Calculated properties

formula, space group, case, functional, result, measured
ScZr2NbAu2, "P4/mmm, #123", -, r2SCAN, net magnetic moment μ 0.0 μB per atom, -
Ac4BiO4Br, "Cmmm, #65", -, r2SCANh, calculated band-gap energy 2.5 eV, -
MnNiAs, "R3m, #160", -, r2SCAN, net magnetic moment μ 1.4 μB per atom, -
GdCu3Ga2, "Cmmm, #65", -, r2SCAN, ρ 8.63 g/cm^3; energy relative to the most stable decomposition products -8 meV atom⁻¹; crystal binding energy relative to isolated atoms 3.96 eV atom⁻¹; DOS at EF 0.36 per eV per atom, -
LiBeN, "P213, #198", -, r2SCAN, modulus of elasticity in shear 92 GPa; Young's modulus of elasticity 220 GPa, -
Y2CuIn, "Fm-3m, #225", -, PBE, net magnetic moment μ 0.0 μB per atom, -
t-LaVO4, -, -, PBE, net magnetic moment μ 0.0 μB per atom, -
BaCo2P4, "I4/mmm, #139", -, r2SCAN, calculated band-gap energy 0.0 eV, -
W2SeSI2, Imm2, -, optB86b-vdW, ρ 8.62 g/cm^3; energy relative to the most stable decomposition products 56 meV atom⁻¹, -
Sr3CaSiI4, "C2/m, #12", -, r2SCAN+rVV10, mean atomic volume 39 Å³ per atom, -
UPdSi, Pnma, -, PBE, ρ 11.07 g/cm^3; energy relative to the most stable decomposition products 96 meV atom⁻¹; crystal binding energy relative to isolated atoms 5.34 eV atom⁻¹; DOS at EF 1.67 per eV per atom, -
LiTi2Ni3Sb3, "Imm2, #44", treated as non-magnetic, PBE, E_form -0.6 eV atom⁻¹, -
Mn2FeMoO6, "P1, #1", -, r2SCAN+U, calculated band-gap energy 0.8 eV, -
FeGeO3Br, "R-3, #148", -, r2SCAN+rVV10, mean atomic volume 19 Å³ per atom, -
LiMgBN2, "I-4m2, #119", -, HSE06, calculated band-gap energy 3.8 eV, -
Li5SiN3, "C2, #5", -, PBE, E_form -0.7 eV atom⁻¹, -
Rb2AlF5, "P4/mmm, #123", -, DD-r2SCANH with spin-orbit coupling, minimum direct energy gap less the fundamental gap with the dielectric-dependent hybrid DD-r²SCANH 0.06 eV, -
ScMnCo2C, "P4/mmm, #123", -, r2SCAN, E_form -0.2 eV atom⁻¹, -
Li3Pd4In4, Pm, -, "PBEsol, fully quasi-harmonic", fully quasi-harmonic average linear thermal expansivity at 300 K using the PBEsol functional 17.2 ppm/K, -
LiBiO2, "C2/c, #15", -, r2SCAN+rVV10, ρ 6.99 g/cm^3; energy relative to the most stable decomposition products 65 meV atom⁻¹; crystal binding energy relative to isolated atoms 4.02 eV atom⁻¹, -
WF3, "R32, #155", -, r2SCAN+U, mean atomic volume 15 Å³ per atom, -
TiTa2CAs, "Cmcm, #63", -, r2SCAN, ρ 11.59 g/cm^3; energy relative to the most stable decomposition products 73 meV atom⁻¹; crystal binding energy relative to isolated atoms 6.99 eV atom⁻¹; DOS at EF 0.46 per eV per atom, -
Cs2TiSb2S6, "P-3, #147", -, r2SCAN+rVV10, net magnetic moment μ 0.0 μB per atom, -
HfMnNi2, "Fm-3m, #225", -, r2SCAN, ρ 10.30 g/cm^3; energy relative to the most stable decomposition products 49 meV atom⁻¹; crystal binding energy relative to isolated atoms 5.07 eV atom⁻¹; DOS at EF 0.77 per eV per atom, -
BaCl3, R-3m, -, PBE, E_form -1.7 eV atom⁻¹, -
Tl2PbO2, "Pnma, #62", -, r2SCAN+rVV10, ρ 9.73 g/cm^3; energy relative to the most stable decomposition products 113 meV atom⁻¹; crystal binding energy relative to isolated atoms 3.51 eV atom⁻¹, -
K4Lu6CdO12, "P2/m, #10", -, HSE06, calculated band-gap energy 4.7 eV, -
TlFeO2, "I-42d, #122", -, "r2SCAN linear response, Monte Carlo", linear-response Néel temperature TN 1008 K, -
GdCuPb, "P63/mmc, #194", -, r2SCAN, mean atomic volume 23 Å³ per atom, -
BiF3, "Pm-3m, #221", -, r2SCAN, E_form -2.5 eV atom⁻¹, BiF3 (phase not stated): formation enthalpy = -887 kJ/mol (298 K)
Rb2SiCl6, "Fm-3m, #225", -, r2SCAN+rVV10, ρ 2.97 g/cm^3; energy relative to the most stable decomposition products -9 meV atom⁻¹; crystal binding energy relative to isolated atoms 3.45 eV atom⁻¹, -
CsSrCl3, Pnma, -, PBE, mean atomic volume 36 Å³ per atom, -